PBEsol predicts that Mg6TeSeO12 [R-3, #148] has a Debye characteristic temperature from elastic data of 628.8 K.
PBE gives Ga2AlP3 [P3m1, #156] a calculated minimum direct energy gap of 1.760 eV.
LDA predicts that Si2CGe [Pmn21, #31] has a near-Fermi-level density of states (DOS, window half-width ≈ 0.4 eV) of 0.130 states/eV per atom.
PET-MAD-S 1.6 (machine-learned potential) gives a sulfur substitutional on nitrogen (next to 6 Ti) in Ti3HfCN3 [P4/mmm, #123] (1 out of 12) a substitution energy E_sub of 1.4 eV.